Within DFT-PBEsol, ZnSiS3 (Cc) (uniaxial [001] strain of -1.5%) is found to have an E_strain of 1.267 meV per atom and a stress along the uniaxial loading direction (positive for tension) of -1.279 GPa.

ordered ScIn0.5Ga0.5O3 (R3) (biaxially strained by +1% in the (11-20) plane) was studied in MACE-MPA-0 (machine-learned potential), where its E_strain equals 1.862 meV per atom and its mean in-plane stress σ∥ (positive = tensile) equals 2.500 GPa.

ordered Si1.5Ge0.5C (Cm) (+1.5% biaxial strain parallel to (001), zero out-of-plane strain) was studied in GFN1-xTB (tight binding), where its E_strain equals 6.609 meV per atom and its mean in-plane stress σ∥ (positive = tensile) equals 4.701 GPa.

HfSnS4 (P-3m1) (uniaxial [11-20] strain of +1.6%) was studied in r2SCAN+D3(BJ), where its E_strain equals 2.293 meV per atom and its stress along the uniaxial loading direction (positive for tension) equals 2.080 GPa.

Within revPBE, ordered Si0.5Ge0.25Sn0.25 (P-4m2) (biaxially strained by -1% in the (001) plane) is found to have an E_strain of 1.854 meV per atom and a mean in-plane stress σ∥ (positive = tensile) of -1.184 GPa.

Within DFT (LDA), ordered PbS0.2Se0.2Te0.6 (I4mm) (uniaxial [001] strain of +1.6%) is found to have an E_strain of 1.983 meV per atom and a stress along the uniaxial loading direction (positive for tension) of 1.192 GPa.

Within SevenNet-l3i5 (machine-learned potential), AlInGa4N6 (Cm) (+1.5% shear strain between [100] and [010]) is found to have an E_strain of 0.718 meV per atom and a shear stress of 1.260 GPa.

Within DFT-PBEsol, cementite-type tricobalt carbide (-3.6% uniaxial deformation along [100], cell otherwise fixed) (remark: doubtful) is found to have an E_strain of 18.05 meV per atom.